* Nb1 Ti3(010) (space group Amm2), 7.9 Å thick layer: vdW-DF-cx electronic DOS in a window of about ±0.2 eV centered on the Fermi energy 1.368 states/eV per atom
* C2 Sc3 (space group R-3c), Hf substituting for Sc, 1-in-18 replacement: HISS (remark: doubtful: the cells may differ in a second way, such as a distortion that only some of them made, so their differences needn't come from the stated change) electronic DOS in a window of about ±0.4 eV centered on the Fermi energy 0.321 states/eV per atom
* C4 Mo2 Ta1 W1(11-20) (space group P3m1), 5.8 Å thick layer: vdW-DF3-opt2 theoretical band gap 0.00 eV
* Al2 As1 Ga2 P3 (space group Pm), neutral P vacancy (site 3 of 3), 32-atom simulation cell, with respect to the elemental phases: TM (remark: doubtful: it includes the strain energy of another functional's geometry) defect formation enthalpy ΔHf 3.90 eV
* I1 Pd1 Te1(001) (space group P4_2/mmc), 8.4 Å thick layer: GGA-PBEsol γ_surf 0.23 J/m²
* Cu1 Ge1 Si1 Ti1 (space group P4/nmm), neutral Cu antisite on the Si site, 32-atom host supercell: GGA-PBEsol electronic DOS in a window of about ±0.4 eV centered on the Fermi energy 0.482 states/eV per atom
* Br4 Cl2 Re1 Tl2(110) (space group C2/m), 11.5 Å thick layer: HSE (remark: not the ground state) highest spin magnetic moment among all atomic sites 2.096 μB
* Al4 Cu1(10-11) (space group R-3m), 7.3 Å thick layer: DFT-LDA E_vac − EF 4.31 eV
* Ga1 In1 Se1 Te1 (space group P3m1), neutral Se vacancy (site 1 of 3), 36-atom simulation cell, with respect to the elemental phases: rVV10 defect formation enthalpy ΔHf 2.22 eV
* Cr5 V3 (space group P4/mmm), neutral Cr vacancy (next to 9 Cr and 5 V), 32-atom host supercell: MS-PBEl electronic DOS in a window of about ±0.4 eV centered on the Fermi energy 0.839 states/eV per atom
* Sr2Au2Ge3 (space group P21/m), As substituting for Ge (9-fold site), 1 in 12: r2SCAN+SOC electronic DOS in a window of about ±0.4 eV centered on the Fermi energy 0.263 states/eV per atom
* Pb2Si4CGe5 (space group R3): SG4 (remark: doubtful: it includes the strain energy of another functional's geometry) formation energy 0.28 eV atom⁻¹
* C5 Ge3 Si4 Sn4 (space group P1), neutral Si antisite on the C site (site 3 of 5), 32-atom host supercell: HSE electronic DOS in a window of about ±0.4 eV centered on the Fermi energy 0.073 states/eV per atom
* Pt1 Sn2 Ti6 (space group P-62m), neutral Ti self-interstitial, 27-atom host supercell: GGA-PBEsol electronic DOS in a window of about ±0.4 eV centered on the Fermi energy 1.055 states/eV per atom
* Al2 Ga2 S2 Se1 Te1 (space group Pm): r2SCAN+D3(BJ) E_mix (ref. GaAlTeS and GaAlSeS, both P3m1) 1.894 meV/atom
* Al2 As1 Ga2 Sb3 (space group Pmm2), Ge substituting for Ga (next to 2 As and 2 Sb), 1-in-8 replacement: r²SCAN theoretical E_gap (HOMO-LUMO) 0.000 eV
* Cu1 Rh4(10-11) (space group R-3m), 4.6 Å thick layer: HSE12s theoretical band gap 0.00 eV
* In1 Rh5 Ta4(110) (space group P4/mmm), 6.1 Å thick layer: GGA-PBEsol theoretical band gap 0.00 eV
* YRu2Zn2C (space group P4/mmm), Cl substituting for C, 1 in 4: HSE electronic DOS in a window of about ±0.4 eV centered on the Fermi energy 0.295 states/eV per atom
* Au3 Cu1 (space group Pmmn), Hg substituting for Au (site 2 of 2), 1-in-24 replacement: HSE12s electronic DOS in a window of about ±0.4 eV centered on the Fermi energy 0.236 states/eV per atom
* C1 La5 S4 (space group I4/m): vdW-DF2 (remark: doubtful: it includes the strain energy of another functional's geometry) formation energy -1.92 eV atom⁻¹
* Nb4 Ta4 Ti1 (space group Fmmm): GGA-PBEsol volume 17.5 Å³ per atom
* Cr1 P1 Se4 (space group P-1): rVV10 highest spin magnetic moment among all atomic sites 2.895 μB
* Mg2 Rh1(110) (space group I4/mmm), 6.7 Å thick layer: rVV10 E_vac − EF 4.17 eV